DFT (PBEsol) gives the (10$\bar{1}$0) face of Sc$_{2}$CO (space group R$\bar{3}$m) (4.6 Å film) a WF of 3.81 eV.

Experiment gives FeB (Pnma) a work function of 3.6 eV. DFT (r2SCAN) predicts that the (001) face of FeB (iron monoboride) (space group Cmcm) (7.4 Å film) (remark: doubtful) has a WF of 4.87 eV.